{"compound": "normal Si-O bond close to the 4H-SiC(11-20)/SiO2 interface", "system": "0.2 Å into the 4H-SiC from interface 1, total charge 0, reaction: Si-O + H2 → Si-H + H-O", "method": "RPBE", "remark": "one path at one site in one model; not checked against measurements", "forward barrier [eV]": 3.10, "reverse barrier [eV]": 1.31, "reaction energy (final less initial state) [eV]": 1.79}
{"compound": "HfO2/Si(001) interface with a nearby oxygen vacancy", "system": "1.0 Å into the amorphous HfO2 from interface 2, the lower (001) face of Si against HfO2, total charge 0, reaction: the O vacancy + H2 → 2 H on its cations", "method": "r2SCAN", "remark": "one path at one site in one model; the H2 is bound to the site; may include a change elsewhere in the stack; not checked against measurements", "forward barrier [eV]": 0.06, "reverse barrier [eV]": 1.33, "reaction energy (final less initial state) [eV]": -1.27}
{"compound": "SiO2 on fully strained Si0.75Ge0.25(001) (a_∥ = a_Si)", "system": "Si dangling bond (backed by two Si and one Ge, a centre of the Pb family) near the interface, 0.9 Å into the Si0.75Ge0.25 from interface 1, total charge 0, reaction: Si• + H2S → Si-SH + H", "method": "r2SCAN", "remark": "one path at one site in one model; the released atom ends up bonded, not free; not checked against measurements", "forward barrier [eV]": 0.42, "reverse barrier [eV]": 0.91, "reaction energy (final less initial state) [eV]": -0.49}
{"compound": "SiO2/Si(001) interface (model 2)", "system": "Si dangling bond (backed by three Si, a model of the Pb1 centre) near the interface, 1.1 Å into the Si from interface 2, total charge 0, reaction: Si• + HF → Si-F + H", "method": "r²SCAN+rVV10", "remark": "one path at one site in one model; the released atom ends up bonded, not free; an end point may not be fully relaxed; not checked against measurements", "forward barrier [eV]": 1.29}
{"compound": "Ge dangling bond back-bonded to two Ge and one O near the Al2O3/Ge(001) interface", "system": "0.3 Å into the Ge from interface 2, the lower (001) face of Ge against Al2O3, total charge 0, reaction: Ge-H → H in one of that atom's back bonds", "method": "r2SCAN", "remark": "one path at one site in one model; not checked against measurements", "forward barrier [eV]": 0.96}
{"compound": "twofold-coordinated O with a dangling bond (bonded to two Al) near the a-Al2O3/monolayer-MoS2 interface", "system": "1.2 Å into the amorphous Al2O3 from interface 1, total charge 0, reaction: O-H → bare O + H on a nearby anion", "method": "r²SCAN+rVV10", "remark": "one path at one site in one model; not checked against measurements", "forward barrier [eV]": 0.11}